Calculated properties

the S-doped Cu Σ3(111) GB (substitution at the open site, 4-fold cell) was studied in r2SCAN, where its GB segregation energy E_seg per defect equals 0.0600 eV, its grain boundary energy equals 0.0800 J m-2 and its grain boundary excess volume equals 0.527 Å.
the Ru (10-15) GB co-doped with S (interstitial position 3) and O (large-volume substitutional position) was studied in r2SCAN (VASP, on a learned potential's structure, cutoff ev: 450, mesh ang: 32, semicore: True), where its GB segregation energy E_seg per defect equals -1.52 eV.
the O-decorated (11-22) grain boundary of Ru (interstitial site no. 1) was studied in r2SCAN, where its GB segregation energy E_seg per defect equals -0.38 eV, its grain boundary energy equals 0.53 J m-2, its grain boundary excess volume equals 0.342 Å and its specific grain boundary resistance equals 0.545 fΩ m².
Within r2SCAN (VASP, on a learned potential's structure, cutoff ev: 450, mesh ang: 32, semicore: True), a Σ9(114) grain boundary in Mo, second form, with its roomy atom taken out and its tight atom taken out is found to have a GB segregation energy E_seg per defect of -3.19 eV and a grain boundary energy of 2.194 J m-2.
a 2-fold supercell of the Σ11(113) copper grain boundary with one atom removed from the small-volume site was studied in r2SCAN (our DFT code, on a learned potential's structure, mesh ang: 45), where its GB segregation energy E_seg per defect equals -0.0167 eV and its grain boundary energy equals 1.222 J m-2.
Within r2SCAN, the Σ5(310) CSL boundary of Mo (cell enlarged 2-fold) hosting C in interstitial cavity 1 is found to have a GB segregation energy E_seg per defect of -2.54 eV, a grain boundary energy of 0.54 J m-2, a grain boundary excess volume of 0.351 Å and a specific grain boundary resistance of 1.007 fΩ m².
a Σ13(510) grain boundary in W with P in hole 3 was studied in PET-MAD (a learned potential, grain ang: 18, relaxed ang: 12), where its GB segregation energy E_seg per defect equals -2.05 eV, its grain boundary energy equals 0.92 J m-2 and its grain boundary excess volume equals 0.757 Å.
Within HSE06 (our DFT code, on a learned potential's structure, coarse mesh), a (11-21) grain boundary in Ru with S in hole 1 is found to have a GB segregation energy E_seg per defect of -1.17 eV and a grain boundary energy of 0.23 J m-2.
the Mo Σ3(110) twist GB with substitutional S at the open site was studied in PET-MAD (a learned potential), where its GB segregation energy E_seg per defect equals -0.95 eV, its grain boundary energy equals -0.0700 J m-2 and its grain boundary excess volume equals 0.599 Å.
Within HSE06 (our DFT code, on a learned potential's structure, mesh ang: 24), the Σ5(310) symmetric tilt grain boundary in Ir with Cl on the large-volume substitutional site is found to have a GB segregation energy E_seg per defect of -2.87 eV.
Within HSE06 (our DFT code, on a learned potential's structure, coarse mesh), the second variant of the (21-30) grain boundary in ruthenium with carbon occupying interstice 1 is found to have a GB segregation energy E_seg per defect of -1.46 eV.
a Σ5(210) grain boundary in Cu with S in hole 3 and C for its tight atom, in a 2-fold cell was studied in r2SCAN (our DFT code, on a learned potential's structure, mesh ang: 32), where its GB segregation energy E_seg per defect equals -0.49 eV and its grain boundary energy equals 0.46 J m-2.